Q: What does r2SCAN + SOC give for electrons in Ca2AgTaO6 (P21/m) (remark: The undoped crystal's own electrons and holes change the coefficient by 10 μV/K or more up to 10¹⁸ per cm³ at 600 K and up to 10¹⁹ at 900 K, and the second set's often at heavier doping and lower temperature too. Those values hang on the gap, and on giving electrons and holes the same relaxation time. r2SCAN usually makes a gap too narrow. HSE06 gives these bands a gap of 1.67 eV)?
A: The max. power factor/τ (T = 300 K) is 6.9 ×10¹⁰ W/(m K² s), the max. power factor/τ (T = 600 K) is 20 ×10¹⁰ W/(m K² s) and the max. power factor/τ (T = 900 K) is 30 ×10¹⁰ W/(m K² s).

Q: What does r2SCAN + SOC give for electrons in cubic BaZrO3 (Pm-3m)?
A: The (S²σ/τ)_max at T = 300 K subject to abs(S) ≥ 100 μV/K is 13 ×10¹⁰ W/(m K² s).

Q: What does r2SCAN + SOC give for electrons in the conduction band of InSbS$_{3}$ (Pnma)?
A: The max. power factor/τ (T = 300 K) is 5.5 ×10¹⁰ W/(m K² s), the max. power factor/τ (T = 600 K) is 14 ×10¹⁰ W/(m K² s) and the max. power factor/τ (T = 900 K) is 24 ×10¹⁰ W/(m K² s).

Q: What does HSE06 + SOC give for hole-type charge carriers in Ta$_{3}$SBr$_{7}$ (Cm) (remark: The holes are so heavy that they may hop rather than move in bands, which the calculation assumes)?
A: The max. power factor/τ (T = 300 K) is 8.2 ×10¹⁰ W/(m K² s), the max. power factor/τ (T = 600 K) is 6.6 ×10¹⁰ W/(m K² s) and the max. power factor/τ (T = 900 K) is 5.3 ×10¹⁰ W/(m K² s).

Q: What does HSE06 + SOC give for electrons in Tl2Te3 (C2/c)?
A: The (S²σ/τ)_max at T = 300 K subject to abs(S) ≥ 100 μV/K is 6.0 ×10¹⁰ W/(m K² s).

Q: What does r2SCAN + SOC give for electrons in the conduction band of ordered In$_{0.875}$Al$_{0.125}$As (F-43m) (remark: The undoped crystal's own electrons and holes change the coefficient by 10 μV/K or more up to 10¹⁸ per cm³ at 900 K, and the second set's often at heavier doping and lower temperature too. Those values hang on the gap, and on giving electrons and holes the same relaxation time. r2SCAN usually makes a gap too narrow. HSE06 gives these bands a gap of 0.63 eV)?
A: The (S²σ/τ)_max at T = 900 K subject to abs(S) ≥ 100 μV/K is 3.5 ×10¹⁰ W/(m K² s).

Q: What does r2SCAN + SOC give for electrons in the conduction band of AlCuGeTe$_{4}$ (I-4) (remark: The undoped crystal's own electrons and holes change the coefficient by 10 μV/K or more up to 10¹⁸ per cm³ at 300 K, up to 10¹⁹ at 600 K and up to 10²⁰ at 900 K, and the second set's often at heavier doping and lower temperature too. Those values, of which some even have their sign reversed, hang on the gap, and on giving electrons and holes the same relaxation time. r2SCAN usually makes a gap too narrow. HSE06 gives these bands a gap of 0.56 eV)?
A: The (S²σ/τ)_max at T = 300 K subject to abs(S) ≥ 100 μV/K is 2.6 ×10¹⁰ W/(m K² s), the (S²σ/τ)_max at T = 600 K subject to abs(S) ≥ 100 μV/K is 7.9 ×10¹⁰ W/(m K² s) and the (S²σ/τ)_max at T = 900 K subject to abs(S) ≥ 100 μV/K is 26 ×10¹⁰ W/(m K² s).

Task: estimate the r2SCAN + SOC result for hole-type charge carriers in potassium lead oxide K$_{2}$Pb$_{2}$O$_{3}$ (I2$_{1}$3).
Answer: max. power factor/τ (T = 300 K) 2.2 ×10¹⁰ W/(m K² s), max. power factor/τ (T = 600 K) 5.9 ×10¹⁰ W/(m K² s) and max. power factor/τ (T = 900 K) 11 ×10¹⁰ W/(m K² s)

Q: What does r2SCAN + SOC give for electrons in the conduction band of Sc$_{2}$Ca$_{2}$Si$_{2}$O (I4/mmm) (remark: The undoped crystal's own electrons and holes change the coefficient by 10 μV/K or more up to 10²⁰ per cm³ at 300 K, up to 10²¹ at 600 K and up to 10²¹ at 900 K, and the second set's often at heavier doping and lower temperature too. Those values hang on the overlap, and on giving electrons and holes the same relaxation time. r2SCAN can close a real gap)?
A: The max. power factor/τ (T = 300 K) is 2.7 ×10¹⁰ W/(m K² s), the max. power factor/τ (T = 600 K) is 4.4 ×10¹⁰ W/(m K² s) and the max. power factor/τ (T = 900 K) is 5.8 ×10¹⁰ W/(m K² s).

Q: What does HSE06 + SOC give for electrons in the conduction band of Ga$_{3}$Sr$_{3}$SbSi$_{2}$O$_{14}$ (P321)?
A: The max. power factor/τ (T = 300 K) is 2.7 ×10¹⁰ W/(m K² s), the max. power factor/τ (T = 600 K) is 7.4 ×10¹⁰ W/(m K² s) and the max. power factor/τ (T = 900 K) is 13 ×10¹⁰ W/(m K² s).

Task: estimate the HSE06 + SOC result for hole-type charge carriers in chalcopyrite ZnGeP$_{2}$.
Answer: max. power factor/τ (T = 300 K) 14 ×10¹⁰ W/(m K² s), max. power factor/τ (T = 600 K) 42 ×10¹⁰ W/(m K² s) and max. power factor/τ (T = 900 K) 76 ×10¹⁰ W/(m K² s)

Task: estimate the r2SCAN + SOC result for electrons in the conduction band of sodium platinum sulfide Na$_{2}$PtS$_{2}$ (Cmc2$_{1}$).
Answer: max. power factor/τ (T = 300 K) 18 ×10¹⁰ W/(m K² s), max. power factor/τ (T = 600 K) 52 ×10¹⁰ W/(m K² s) and max. power factor/τ (T = 900 K) 86 ×10¹⁰ W/(m K² s)

Task: estimate the HSE06 + SOC result for electrons in the conduction band of cubic antiperovskite Sr$_{3}$PN.
Answer: (S²σ/τ)_max at T = 900 K subject to abs(S) ≥ 100 μV/K 31 ×10¹⁰ W/(m K² s)

Task: estimate the HSE06 + SOC result for electrons in the conduction band of Ge$_{2}$Sb$_{2}$Se$_{5}$ (P-3m1).
Answer: max. power factor/τ (T = 300 K) 9.7 ×10¹⁰ W/(m K² s), max. power factor/τ (T = 600 K) 22 ×10¹⁰ W/(m K² s) and max. power factor/τ (T = 900 K) 28 ×10¹⁰ W/(m K² s)

Q: What does r2SCAN + SOC give for electrons in the conduction band of bismuth titanium oxide Bi$_{2}$Ti$_{2}$O$_{7}$ (C2/m)?
A: The max. power factor/τ (T = 300 K) is 6.4 ×10¹⁰ W/(m K² s), the max. power factor/τ (T = 600 K) is 17 ×10¹⁰ W/(m K² s) and the max. power factor/τ (T = 900 K) is 23 ×10¹⁰ W/(m K² s).

Task: estimate the r2SCAN + SOC result for electrons in the conduction band of NaBS$_{2}$ (R-3c).
Answer: max. power factor/τ (T = 300 K) 19 ×10¹⁰ W/(m K² s), max. power factor/τ (T = 600 K) 23 ×10¹⁰ W/(m K² s) and max. power factor/τ (T = 900 K) 25 ×10¹⁰ W/(m K² s)